r2SCAN run on A15 Ta3Au in Pm-3n finished: density of states within about 0.2 eV of the Fermi energy = 1.383 states/eV per atom
PBEsol run on monoclinic cobalt indium antimonide Co2InSb in #4, -0.75% uniaxial strain along [001] (remark: doubtful: the average over energy may be far from the value at the Fermi level itself, and can even change the other way) finished: density of states within about 0.2 eV of the Fermi energy = 0.604 states/eV per atom
PBE run on B2 CoFe, -1% uniaxial strain along [110] finished: density of states within about 0.2 eV of the Fermi energy = 0.722 states/eV per atom, avg. Fermi velocity vF = 3.422 10⁵ m/s, DOS spin polarization near EF = -61.90 %, highest spin magnetic moment among all atomic sites = 2.764 Bohr magnetons, strain energy per atom = 0.919 meV per atom, σ_uniaxial (tensile > 0) = -2.370 GPa [experimental value: unstrained CoFe (Pm-3m): ordered moment = 2.9 μB (for Fe)]
LDA run on rhombohedral hafnium niobium vanadium carbide HfNb2VC4 in #160 finished: density of states within about 0.2 eV of the Fermi energy = 0.416 states/eV per atom
LDA run on body-centered cubic Ag finished: density of states within about 0.2 eV of the Fermi energy = 0.268 states/eV per atom, avg. Fermi velocity vF = 14.14 10⁵ m/s, stiffness matrix element C11 = 130.2 GPa, stiffness matrix element C12 = 137.9 GPa, stiffness matrix element C44 = 82.67 GPa
PBE run on cubic calcium mercury antimonide Ca2HgSb in #225, +3% biaxial strain in the (111) plane finished: density of states within about 0.2 eV of the Fermi energy = 0.771 states/eV per atom, avg. Fermi velocity vF = 5.484 10⁵ m/s
SCAN run on B20 CoGe in P213 finished: density of states within about 0.2 eV of the Fermi energy = 0.228 states/eV per atom, DOS spin polarization near EF = 35.70 %, highest spin magnetic moment among all atomic sites = 1.076 Bohr magnetons
r2SCAN run on hexagonal tantalum niobium carbide Ta2NbC3 in #174, on the lattice of Ta2NbN3 finished: density of states within about 0.2 eV of the Fermi energy = 0.635 states/eV per atom
PBEsol run on cubic TiW intermetallic in #221, +1% biaxial strain in the (001) plane, other dimensions held finished: density of states within about 0.2 eV of the Fermi energy = 1.656 states/eV per atom, avg. Fermi velocity vF = 4.493 10⁵ m/s, strain energy per atom = 3.821 meV per atom, half-trace of the in-plane stress tensor (compression negative) = 4.196 GPa
LDA run on monoclinic iridium platinum telluride IrPt2Te6 in #12 finished: density of states within about 0.2 eV of the Fermi energy = 0.235 states/eV per atom
rev-vdW-DF2 run on cubic MoCo2 intermetallic in #227, -2.4% biaxial strain in the (001) plane finished: density of states within about 0.2 eV of the Fermi energy = 1.708 states/eV per atom, DOS spin polarization near EF = -11.32 %, highest spin magnetic moment among all atomic sites = 0.378 Bohr magnetons
r2SCAN+rVV10 run on cubic Cu2NiSn intermetallic in #225 finished: density of states within about 0.2 eV of the Fermi energy = 0.399 states/eV per atom, avg. Fermi velocity vF = 8.018 10⁵ m/s
PBE run on monoclinic iron nickel boride Fe3NiB4 in #8, -0.5% uniaxial strain along [100] finished: density of states within about 0.2 eV of the Fermi energy = 0.624 states/eV per atom, DOS spin polarization near EF = -20.14 %, highest spin magnetic moment among all atomic sites = 1.068 Bohr magnetons, strain energy per atom = 0.152 meV per atom, σ_uniaxial (tensile > 0) = -1.286 GPa
PBEsol run on orthorhombic palladium nickel sulfide PdNiS2 in #25 (remark: doubtful) finished: density of states within about 0.2 eV of the Fermi energy = 0.258 states/eV per atom
LDA+SOC run on W6PtAl in Pm-3, +1% biaxial strain in the (001) plane finished: density of states within about 0.2 eV of the Fermi energy = 0.537 states/eV per atom
PBEsol run on trigonal hafnium zirconium nitride HfZrN2 in #164, +1.5% uniaxial strain along [11-20] finished: density of states within about 0.2 eV of the Fermi energy = 0.272 states/eV per atom
PBE run on orthorhombic Ti2NbAl5 intermetallic in #25, -3% biaxial strain in the (100) plane, other dimensions held finished: density of states within about 0.2 eV of the Fermi energy = 0.462 states/eV per atom, strain energy per atom = 27.12 meV per atom, half-trace of the in-plane stress tensor (compression negative) = -9.189 GPa
PBE run on Zr3ZnN in Cmcm finished: density of states within about 0.2 eV of the Fermi energy = 0.670 states/eV per atom
PBE run on tetragonal titanium niobium nitride TiNbN2 in #123 finished: density of states within about 0.2 eV of the Fermi energy = 0.498 states/eV per atom
PBEsol run on orthorhombic AuAg2Sn3 intermetallic in #42, -3% uniaxial strain along [100], other dimensions held finished: density of states within about 0.2 eV of the Fermi energy = 0.335 states/eV per atom, σ_uniaxial (tensile > 0) = -4.503 GPa
r2SCAN run on hexagonal TaMoCo6 intermetallic in #187 finished: density of states within about 0.2 eV of the Fermi energy = 0.921 states/eV per atom
PBE run on trigonal platinum nickel silicide Pt4NiSi5 in #156 finished: density of states within about 0.2 eV of the Fermi energy = 0.370 states/eV per atom
PBE+SOC run on WC-type TaN, +1.5% biaxial strain in the (0001) plane, other dimensions held finished: density of states within about 0.2 eV of the Fermi energy = 0.023 states/eV per atom
r2SCAN run on orthorhombic IrAg3 intermetallic in #25, on the lattice of CoAg3 finished: density of states within about 0.2 eV of the Fermi energy = 0.697 states/eV per atom